First-principles data

crystal	case	functional	remark	result
wurtzite AlN co-doped with Mg (16.7% of cation sites) and Ti (16.7% of cation sites)	stress-free, one quasi-random Al32Mg8Ti8N48 cell, uniform polarization reversal through the layered hexagonal structure	r²SCAN	not checked against measurements	energy barrier for polarization reversal 100.5 meV per formula unit; energy offset of the reversed-polarization state from the starting state, without dopant migration -1.1 meV per formula unit; half the switched polarization along c 124.5 μC cm⁻²
otherwise hydrogen-terminated Si(001) 2x1 surface with non-rebonded SB-type steps	reaction PH3(g) → PH2* + H* (dissociative adsorption) at two neighbouring atoms of a step's edge (bare Si and bare Si), 4.73 nm² cell	r2SCAN+rVV10	-	transition-state interatomic distance of the P–Si bond made in the reaction 2.26 Å; transition-state interatomic distance of the H–Si bond made in the reaction 2.05 Å; TS bond length of the P–H bond that is cleaved 1.57 Å; lower bound on ν‡ (imaginary mode, absolute value) 334 cm⁻¹
Sn on B's site in free-standing monolayer h-BN	-	rev-vdW-DF2	such values missed their lab check	(0/-) defect level above the top of the valence band 1.69 eV; (0/-1) charge transition level relative to the vacuum level -4.28 eV
bare TiN(100)	C atom (bonded to H, 2 C and Ru; one of 4 alike) of intact adsorbed tricarbonyl(1,3-cyclohexadiene)ruthenium, coverage 0.86 per nm²	r2SCAN on r2SCAN+rVV10 geometries	the hole is probably overscreened in this small cell; a charge-transfer final state, so the main line may lie higher	Q_Bader of C (final state, incl. core-hole charge) -1.16 e; Bader electrons gained by the adsorbate upon core-hole creation (overestimates the charge transfer) 0.75